Simulation summary

compound; space group; case; functional; remark; work function [eV]
HfTi2Ga2; P4/mbm; (100) surface, 10.8 Å film; rev-vdW-DF2; -; 4.14
tetragonal RhPtNi2 (110); P4mm, No. 99; 5.7 Å thin film; r²SCAN; doubtful; 5.09
YHfSb; P4/nmm; (100) surface, 8.5 Å film; r2SCAN+rVV10; -; 3.79
orthorhombic Rh3In (100); Pmmn, No. 59; 6.8 Å thin film; GGA-PBEsol; -; 4.78
Ca3RhIn3Ge2; -; (10-10) film, about 13 Å thick (on the ordered crystal's own axes), with Ba for the outermost Ca; HSE06; -; 2.28
tetragonal TaRuCu2 (100); I4/mmm, No. 139; 3.6 Å thin film; r²SCAN; -; 4.24
orthorhombic OsSi2 (110); Cmce, No. 64; 9.5 Å thin film; optB86b-vdW; doubtful; 4.96
Ni2AgAl3; P4/mmm; (110) surface, 4.1 Å film; GGA-PBEsol; -; 4.61
orthorhombic MgSc6Cu5 (010); Cmmm, No. 65; 13.8 Å thin film; GGA-PBEsol; -; 3.51
tetragonal Hf6FeNi (100); I4/mmm, No. 139; 6.7 Å thin film; r²SCAN; -; 3.86
Hf2MnIr; P4/mmm; (110) surface, 11.2 Å film; BEEF-vdW; -; 4.37
tetragonal LaIrGeN (100); P4/nmm, No. 129; 12.1 Å thin film; r2SCAN+SOC; -; 3.19
tetragonal Ag4Cu (101); I4/m, No. 87; 10.0 Å thin film; HSE06; -; 3.87
orthorhombic MnFe4Ni (010); Amm2, No. 38; 8.5 Å thin film; r²SCAN; doubtful; 3.85
TiAu; -; (100)-oriented film, approximately 14 Å thick, with Ag on the outermost Au sites; HSE06; doubtful; 4.15
tetragonal TaPt (101); P4/mmm, No. 123; 4.6 Å thin film; HSE06; -; 4.73
Fe3CoNi3; R3m; (11-20) surface, 3.7 Å film; GGA-PBEsol; -; 4.40
rhombohedral Nb4W3 (0001); R-3m, No. 166; 6.5 Å thin film; WC; -; 3.66
UHg2; P6/mmm; (10-10) surface, 8.8 Å film; MS-B86bl; -; 4.27
HfNbAg; -; (100) film, about 8 Å thick, with Cu for the outermost Ag; HSE06; -; 3.63
tetragonal Zr4CN (110); I4_1md, No. 109; 5.4 Å thin film; HSE06; -; 3.03
hexagonal Cu3Sn (11-20); P6_3/mmc, No. 194; 5.5 Å thin film; GGA-PBEsol; doubtful; 4.34
tetragonal Sc2Ge (100); P4/nmm, No. 129; 10.1 Å thin film; v2-sregTM; -; 3.37
L10 NbIr (101); -; 4.6 Å thin film; HSE06; doubtful: the cells may differ in a second way, such as a distortion that only some of them made, so their differences needn't come from the stated change; 4.35